Calculated properties

Compound & Space group & Case & Method & Remark & Result \\
\hline
zinc-blende InSb & F-43m & S on Sb's site & HSE06 + a hydrogenic model with r2SCAN's band mass & an unsure finite-size correction; spin-orbit coupling matters here, and is left out; this method missed its lab check & donor level (+1/0) above E$_{v}$ 0.36 eV; donor level (+1/0) below E$_{c}$ 0.00 eV \\
monoclinic HfO2 & P21/c & interstitial Ta, charge 0, spin 1/2, about C1 symmetry, nucleus: Hf with 7 O at 2.12 to 2.26 Å and 1 Ta at 2.64 Å, 2.64 Å from the atom with the most spin & HSE06 & hardly checked against measurements for such a metal; the orbital term is left out, and may be large; the isotropic part lacks core polarization & ¹⁷⁷Hf A-tensor eigenvalue of smallest magnitude 64.3 MHz; ¹⁷⁷Hf A-tensor eigenvalue of intermediate magnitude 69.5 MHz; ¹⁷⁷Hf HFC principal value A$_{ii}$ (greatest in magnitude) 101 MHz \\
bare ($\bar{1}$11) surface of monoclinic ZrO$_{2}$ & - & reaction Zr(acac)3* + Hacac(g) → Zr(acac)4* + H* (on O) at a top Zr atom (originally bonded to 6 O), 1.33 nm² surface cell & ωB97M-V//r2SCAN+rVV10 & not checked against measurements; a state may be metastable; crowded by its periodic images & reaction energy of ligand uptake -1.30 eV \\
amorphous SiO2 with 4.1 OH per nm² & - & trimethylaluminium adsorbed, 1.45 nm² cell & r2SCAN+rVV10 & not checked against measurements; one patch of a glass that a learned potential made; the slab has a lower form & ΔE$_{ads}$ for the molecularly adsorbed state (negative = stable) -1.15 eV \\
initially bare W(110), after adsorbing 3.5 O per nm² & - & removal of one surface atom as WO3(g), 0.85 nm² cell & rev-vdW-DF2//r2SCAN+rVV10 & not checked against measurements; an upper bound & minimum removal energy over the sites sampled, any ligands coming from the surface 10.89 eV \\
the gas-phase reaction Cu(hfac)2 + H2 → CuH(hfac) + Hhfac & - & hfac: hexafluoroacetylacetonato & r2SCAN-D4//PBE0-D3(BJ) & not checked against measurements; the saddle lies below the separated products; oxidative addition wasn't searched & enthalpy of activation at 298 K (one step, relative to separated reactants) 115.5 kJ mol⁻¹ \\
gas-phase reaction Al(CH3CH(CH2)CH3)Br2 → Al(CH3)Br2 + CH3CHCH2 & - & - & transition-state theory on ωB97M-V//PBE0-D3(BJ) with Lindemann falloff & this method missed its lab check on main-group rates & log10 of the rate constant in s⁻¹ at 300 °C in 100 Pa of N$_{2}$ -1.0 \\
a-HfO$_{2}$/a-SiO$_{2}$ between TiN(001) electrodes with 1.7 extra O atoms per nm² & - & N atom (bonded to 6 Ti at 2.00 to 2.21 Å; bonded to the added Ti; in the electrode's outer plane against the amorphous HfO2) at Ti on Hf's site (2.1 Å into the amorphous HfO2 from the electrode's outer plane) in a stack & PBEsol ΔSCF on r2SCAN geometries & atoms' shifts narrowly missed their lab check; one small model of the interface; includes a wider rearrangement of the stack & N 1s core-level shift relative to the same atom in the defect-free structure 0.47 eV; initial-state N 1s binding energy shift relative to the same atom in the defect-free structure 0.37 eV; final-state (screening) contribution to the N 1s binding energy shift relative to the same atom in the defect-free structure 0.10 eV \\
a free-standing (001) film of 6 cation layers cut from monoclinic (P21/c) ZrO2 & - & with 2 × (O replaced by NH) on each face per 27 Å² cell & r2SCAN+rVV10 & not checked against measurements & cation interlayer relaxation Δd_1,2 vs. bulk (counted from the surface inward, top and bottom averaged) -2.3 %; cation interlayer relaxation Δd_2,3 vs. bulk (counted from the surface inward, top and bottom averaged) 1.1 %; cation interlayer relaxation Δd_3,4 vs. bulk (counted from the surface inward, top and bottom averaged) 1.2 % \\
BH$_{2}$N(C(CH$_{3}$)(NCH$_{3}$))(CH$_{3}$) adsorbed on the Ru(10$\bar{1}$1) surface & - & - & optB88-vdW//rev-vdW-DF2 & the same calculation in rev-vdW-DF2 missed its lab check & energy of adsorption (negative = exothermic) -3.57 eV; formation energy ΔE$_{f}$ with respect to gaseous BH$_{3}$, NH$_{3}$, CH$_{4}$ and H$_{2}$ -0.49 eV \\
gas-phase electron-impact dissociative ionization Mo(O$_{2}$CH) + e⁻ → Mo⁺ + O$_{2}$CH + 2e⁻ & - & - & B2GP-PLYP-D3(BJ)//ωB97X-D3(BJ) & not checked against measurements & thermochemical threshold at 0 K 10.90 eV \\
fluorine incorporated in place of oxygen in an amorphous oxide of In, Ga and Zn in the atomic ratio 2:1:2 & - & relative to half a molecule each of F$_{2}$ and O$_{2}$, electron chemical potential at the CBM, O site with original nearest neighbours Zn at 1.93, 1.93 Å and In at 2.16, 2.22 Å & r2SCAN & a learned potential made the glass; not checked against measurements; one site in one model; in a larger cell the conduction band may take its electrons; includes a lasting rearrangement of the glass & defect formation energy E^f[X^q] for q = -1 1.24 eV \\
one extra Ru atom in carbon-doped silicon oxide (SiCOH) with a 1:3 methyl-to-Si ratio & - & q = 0, average of the lowest-energy sites of the cells & DD-PBE0 on r2SCAN geometries & not checked against measurements; the glass is a bond-switching model; this method may prefer other sites & E$_{sol}$ (ref. free Ru atom) -0.52 eV \\
SiC (polytype 3C, space group F-43m, dopant Bi, Si-site dopant occupancy 3.7%, concentration 1.8×10²¹ cm⁻³) & - & neutral dopants arranged periodically, fixed undoped r2SCAN cell, without spin-orbit interaction & TASK on r2SCAN geometries & not checked against measurements & change in VBM energy due to doping, with the host atom cores as reference -0.056 eV; band-unfolding weight of the VBM state 95 %; bismuth character of the valence band edge 2.6 %; conduction-band shift ΔE$_{c}$ relative to the undoped crystal, aligned at the host cores -0.086 eV; spectral weight retained by the conduction band edge 97 %; Bi character of the CBM 6.2 % \\
TaSi$_{2}$ & P6$_{2}$22 & vacancy on the tantalum sublattice (VTa) & RPBE + transition-state theory with r2SCAN vibrations & the same calculation in r2SCAN missed its lab check on diffusion in compounds; a lower path may exist & log10 D$_{d}$ ∥ c (defect diffusivity in cm²/s, T = 300 °C) -42.5 \\
atomic hydrogen on the nickel/silicon-terminated (111) face of NiSi precovered with silicon at 2.6 atoms/nm² & - & surface cell area 1.16 nm² & rev-vdW-DF2 & this method missed its lab check on clean surfaces & formation energy E$_{f}$ with respect to gaseous H$_{2}$ -0.34 eV; change in adsorption energy relative to the clean surface (positive = weaker binding) 0.26 eV \\